crystal; space group; case; functional; remark; result
amorphous Al2O3 sandwiched between W(110) electrodes with 6.2 additional O atoms/nm²; -; "W atom (bonded to 2 O at 2.06 to 2.14 Å, 1 N at 2.13 Å and 6 W at 2.69 to 3.24 Å; bonded to the added N; in the electrode's outer plane) at N on O's site (1.2 Å outside the electrode's outer plane) in a stack"; PBEsol ΔSCF on r²SCAN geometries; "atoms' shifts narrowly missed their lab check; one small model of the interface; the stack has a lower, rebuilt form"; "defect-induced shift in the W 4f binding energy of the same atom -0.09 eV; initial-state part of the defect-induced W 4f BE shift (same atom, with vs. without the defect) -0.11 eV; core-hole screening contribution to the W 4f shift with respect to the same atom in the absence of the defect 0.02 eV"
2H-tungsten(IV) selenide; P63/mmc; Re–H defect pair (Re_W–H_i), 2H polytype, at the measured lattice, charge 0, atom: W with 1 H at 1.81 Å and 6 Se at 2.52 to 2.58 Å, 1.8 Å from the defect; PBEsol ΔSCF on r²SCAN geometries; such values missed their lab check, which had only other elements; W 4f BE shift vs. pristine crystal 0.13 eV
HfZrO4; Pc; W on Hf's site next to Y on Zr's site, polar orthorhombic phase, Hf and Zr in alternate (001) planes, charge +1, atom: W with 7 O at 1.84 to 2.24 Å, part of the defect; r²SCAN ΔSCF; such values missed their lab check, which had only other elements; "W 4f BE shift referenced to the tungsten-on-hafnium defect with charge +2 -0.20 eV; W 4f BE shift due to initial-state effects, relative to the W-on-Hf defect at q = +2 -0.23 eV; final-state contribution to the W 4f core-level shift relative to W on the Hf site in charge state +2 0.03 eV"
monoclinic HfO2; P21/c; Mg on Hf's site next to W on Hf's site, charge 0, atom: W with 7 O at 1.82 to 2.22 Å, part of the defect; PBEsol ΔSCF on r²SCAN geometries; such values missed their lab check, which had only other elements; W 4f BE shift referenced to the tungsten-on-hafnium defect with charge +2 -0.54 eV
a-HfO2 on monolayer WSe2; -; "W atom (bonded to 1 H at 1.88 Å and 5 Se at 2.49 to 2.53 Å; bonded to the added H; 3.1 Å into the monolayer WSe2 from the other interface) at a Se vacancy with added 2 H (charge -1; spin moment 1 μB; 2.0 Å into the monolayer WSe2 from the interface) in a stack"; PBEsol ΔSCF on HSE06+D3(BJ) geometries; "atoms' shifts narrowly missed their lab check; one small model of the interface; the mean of any spin-split line"; defect-induced shift in the W 4f binding energy of the same atom -0.56 eV
2H-tungsten disulphide; P63/mmc; Ta–H defect pair (Ta_W–H_i), 2H polytype, at the measured lattice, charge 0, atom: W with 1 H at 1.83 Å and 6 S at 2.39 to 2.44 Å, 1.8 Å from the defect; r²SCAN ΔSCF; such values missed their lab check, which had only other elements; "W 4f BE shift vs. pristine crystal 0.36 eV; initial-state W 4f binding-energy shift with respect to the pristine crystal 0.34 eV; final-state contribution to the W 4f core-level shift relative to the perfect crystal 0.02 eV"